According to r2SCAN, interstitial N (N$_{\mathrm{i}}$) in Sr$_3$ThAl$_8$ (space group Pmma) has a binding energy for single-N insertion of 1.84 eV, a volume change on inserting one N atom of 8.7 Å³ and a N-induced change in net cell magnetic moment (one atom added) of 0.00 Bohr magnetons.

According to PBEsol, SrY$_9$Ga$_2$S$_8$(10$\bar{3}$) (space group P2/m) has a work function Φ of 3.0 eV.

At the r2SCAN level, La$_4$Si$_4$O$_5$N$_6$ (space group P2$_1$3) shows a theoretical minimum direct band gap of 3.89 eV.

According to r2SCAN, Hf4TiC4N (space group C2/m) has a modulus of rigidity of 202 GPa and an E of 478 GPa.